DFT results

## CH₃CH₂CH₂C/W(110) adsorption system
rev-vdW-DF2 results
remark: this method missed its lab check
formation energy referenced to gas-phase CH₄ and H₂: 1.49 eV

## amorphous InGaZnO_x (In/Ga/Zn molar ratio 1/2/1), In atom (neighbours O at 2.05, 2.14, 2.16, 2.16 and 2.26 Å; nearest metal Ga at 2.97 Å; 2.91 Å from the defect) at interstitial H (charge 0; as H on metal; nearest metals Ga at 1.7 Å, Ga at 2.7 Å, In at 2.9 Å, Ga at 3.0 Å and Ga at 3.1 Å)
LAK on r2SCAN geometries results
remark: a learned potential made the glass; the isotropic part lacks core polarization; this form is never the stable one in HSE06
a_iso(¹¹⁵In): -32.5 MHz
principal ¹¹⁵In hyperfine coupling constant of least magnitude: -31.3 MHz
intermediate-magnitude principal value of the ¹¹⁵In hyperfine tensor: -32.9 MHz
largest-magnitude principal value of the ¹¹⁵In hyperfine tensor: -33.3 MHz

## bixbyite In2O3 (Ia-3), Si on In's site, charge +1, S6 symmetry, local vibrational mode: the 3rd highest of 3 found about its light atoms, mostly of atoms other than the defect's Si, 2-fold degenerate, in a phonon gap
r2SCAN meta-GGA results
remark: further local modes may be missing; may lie within the host's longitudinal optical band
fractional contribution to the mode's kinetic energy from the largest contributor of 6 oxygen atoms 1.86 Å from the defect's silicon: 0.09
fraction of the mode's kinetic energy on an O atom 1.86 Å from the defect's Si (2nd largest fraction among 6 such atoms): 0.08
mode kinetic energy fraction on O at 1.86 Å from the defect Si atom (3rd highest value among 6 such neighbors): 0.07
fraction of the mode's kinetic energy on one O atom 1.86 Å from the defect Si (4th largest among 6 such O atoms): 0.07
fraction of the mode's kinetic energy on one O atom 1.86 Å from the defect Si (5th largest among 6 such O atoms): 0.07
fraction of the mode's kinetic energy on one O atom 1.86 Å from the defect Si (6th largest among 6 such O atoms): 0.07

## AlH(CH₃)₂Br* → Al(CH₃)₂Br* + H* step on the Al-terminated γ-TiAl(110) slab
harmonic transition-state theory on optB88-vdW//rev-vdW-DF2 results
remark: the same calculation in rev-vdW-DF2 missed its lab check on barriers; a bond is so stretched that an adsorbate may be little more than its pieces; the saddle has no imaginary mode on a rigid slab
log10(k_f/s⁻¹) at 200 °C: 12.2
log10(k_f/s⁻¹) at 300 °C: 12.2
log10(k_f/s⁻¹) at 400 °C: 12.2